Simulation summary

triclinic Zn<sub>3</sub>P<sub>2</sub>O<sub>8</sub> in P-1, No. 2
functional: DFT-HSE06
calculated band gap: 5.23 eV

hexagonal intermetallic Pd<sub>7</sub>AuIn<sub>4</sub> in P-6m2, No. 187
functional: vdW-DF3-opt1
density of states within about 0.4 eV of the Fermi level: 0.358 states/eV per atom

monoclinic AgBi<sub>3</sub>O<sub>6</sub> (silver bismuth oxide) in P2/m, No. 10, in the CuBi<sub>3</sub>O<sub>6</sub> lattice
functional: DFT-HSE06
calculated smallest direct gap: 1.622 eV

orthorhombic CuCoCl<sub>3</sub> (copper cobalt chloride) in Cmc2<sub>1</sub>, No. 36
functional: HSE06+D3(BJ)
calculated band gap: 2.27 eV

rhombohedral Sc<sub>2</sub>GeO<sub>4</sub> in R-3m, No. 166, external pressure of 6 GPa
functional: PET-MAD-S 1.6 (machine-learned potential)
volume: 12.0 Å³/atom

rhombohedral ScGeSbSe<sub>4</sub> in R3m, No. 160, ε<sub>biax</sub> = -0.8% in the (0001) plane
functional: r2SCAN+rVV10
strain normal to the (0001) plane: 0.867 %

A15 V3Sn in Pm-3n, -0.5% biaxial strain in the (111) plane
functional: WC
calculated band gap: 0.00 eV
experimental value: unstrained V3Sn (A15, Pm-3n): band gap 0 eV (a metal, no gap)

orthorhombic Mg<sub>2</sub>AlSbN<sub>4</sub> in Pmn2<sub>1</sub>, No. 31, [001] axis strained uniaxially by -0.75%
functional: DFT-HSE06
mean electron mass: 0.26 m_e